crystal; symmetry; system; functional; remark; result
indium zinc oxide (amorphous, 2 In per 1 Zn); -; nearest metal to an H on metal at an O vacancy holding two H (charge 0); LAK on r2SCAN geometries; "such values missed their lab check, which had only other elements; a learned potential made the glass; some sites aren't minima in HSE06; some sites include a lasting rearrangement of the glass"; "mean absolute nuclear quadrupole coupling constant C_Q of indium-115 across 12 sites where that atom is indium 239 MHz; magnitude of the ¹¹⁵In NQCC C_Q, lowest of 12 In-occupied sites 65 MHz; ¹¹⁵In quadrupole coupling e²qQ/h (C_Q), largest magnitude among 12 sites occupied by In 393 MHz; 1σ width of the distribution of indium-115 quadrupolar coupling (C_Q) magnitudes over 12 In sites 99 MHz; ¹¹⁵In quadrupole coupling constant magnitude C_Q averaged over the 6 sites where the ¹¹⁵In bonds to 4 O and 1 H 205 MHz; ¹¹⁵In quadrupole coupling constant magnitude C_Q averaged over the 5 sites where the ¹¹⁵In bonds to 5 O and 1 H 306 MHz"
hexagonal La2O3; P-3m1; F on O's site next to Ge on La's site, charge +2, on the O site with 6 La at 2.73 Å, atom: O with 1 Ge at 1.78 Å and 3 La at 2.59 to 2.87 Å, 1.8 Å from the defect; r2SCAN ΔSCF; such values missed their lab check; "O 1s BE shift referenced to the same crystallographic site in the pristine host 1.41 eV; O 1s core-level shift with respect to the site-averaged pristine bulk value 1.54 eV; initial-state component of the oxygen 1s XPS chemical shift, referenced to the same crystallographic site in the defect-free host 1.16 eV; ΔE_B(O 1s) due to final-state effects (vs. the same site in the pristine host) 0.25 eV"